EV93 gives MgAg2SiTe4 [I-4] a mean electron effective mass of 0.17 electron masses.

r2SCAN gives ZnCd3SeS2Te [Cm] a mean electron effective mass of 0.13 electron masses.

LDA predicts that ordered Sn₀.₂₅Ge₀.₂₅Si₀.₅O₂ [Cmm2, No. 35] has a mean electron effective mass of 0.32 electron masses.

HSE06+D3(BJ) predicts that AlPSe₃ [C2/m, No. 12] has a mean electron effective mass of 0.30 electron masses.

HSE06 gives Sc₂TaAsO₈ [Cmmm, No. 65] a mean electron effective mass of 0.73 electron masses.

PBEsol gives Pb₂ScNbO₆ [R3̄, No. 148] a mean electron effective mass of 0.75 electron masses.

MN15-L gives ordered KNa₀.₅Rb₀.₅AgBi [Pm, No. 6] a mean electron effective mass of 0.17 electron masses.

HSE06 gives ordered CaMgSi₀.₅Ge₀.₅ [Pmc2₁, No. 26] (remark: doubtful: the gap is so narrow that the bands may be inverted) a mean electron effective mass of 0.45 electron masses.

PBEsol predicts that CsAuZnTe2 [Cmme] (remark: doubtful) has a mean electron effective mass of 0.26 electron masses.

r2SCAN-L predicts that ordered Rb₀.₅Li₀.₅O [P6₃/mmc, No. 194] has a mean electron effective mass of 0.49 electron masses.

PBEsol+D4 predicts that ordered Cs₀.₅K₀.₅H [R3m, No. 160] has a mean electron effective mass of 0.43 electron masses.

PBEsol predicts that ordered Cs₀.₅K₁.₅AuP [Pm, No. 6] has a mean electron effective mass of 0.33 electron masses.

r2SCAN gives AgBS₂ [I4̄2d, No. 122] a mean electron effective mass of 0.37 electron masses.

PBEsol gives BaNiZnBr₆ [P312, No. 149] a mean electron effective mass of 2.64 electron masses.

HSE06 predicts that LiZrRhGe [F-43m] (remark: doubtful) has a mean electron effective mass of 1.00 electron masses.

mBEEF gives Au₂HgSiS₃Te [Cm, No. 8] (remark: doubtful) a mean electron effective mass of 0.62 electron masses.

LDA+U gives Zn₂Al₂Se₃Te₂ [P3̄m1, No. 164] a mean electron effective mass of 0.27 electron masses.

r2SCAN gives PbZn₃TeSeS₂ [Pm, No. 6] a mean electron effective mass of 0.35 electron masses.

r2SCAN+D3(BJ)-ATM predicts that InGaAlSb₂As [Cc, No. 9] has a mean electron effective mass of 0.06 electron masses.

optPBE-vdW gives ZrV2O4 [Imma] a mean electron effective mass of 1.02 electron masses.

r2SCAN predicts that CsHgInI₆ [P312, No. 149] (remark: doubtful) has a mean electron effective mass of 0.54 electron masses.

PBEsol+D3(BJ) gives Cs₂RbInF₄ [P2/m, No. 10] a mean electron effective mass of 0.59 electron masses.

LDA gives ordered Rb₀.₅Li₀.₅Br [P4/nmm, No. 129] a mean electron effective mass of 0.33 electron masses.

r2SCAN+D3(BJ) gives Cd2HgSeTeS [C2] a mean electron effective mass of 0.06 electron masses.